Simulation summary

| Crystal | System | Functional | Remark | O Bader charge (ground state) [e] | O Bader charge (core-hole state, incl. hole charge) [e] |
|---|---|---|---|---|---|
| a-Al2O3 (7.2 F/nm²) | surface O atom (bonded to 3 Al; 3.7 Å below the adsorbate-free surface's top heavy atom) beside intact adsorbed AlMe3, coverage 0.90 per nm² | r2SCAN on r2SCAN+rVV10 geometries | one small patch, and a learned potential made the glass; the surface is metastable, as it has a lower form; partly dissociated, with a bond stretched by over 18%; at best metastable, as a reacted form is lower; a bond of the surface opens | -1.66 | -0.95 |
| amorphous SiO2 with 4.1 F per nm² | surface O atom (bonded to Si, and to C of the adsorbate; 0.9 Å below the adsorbate-free surface's top heavy atom) beside reacted acetone (inserted into a surface Si-O bond), coverage 0.69 per nm² | r2SCAN on r2SCAN+rVV10 geometries | one small patch, and a learned potential made the glass; the surface is metastable, as it has a lower form; other products may be lower | -1.41 | -0.79 |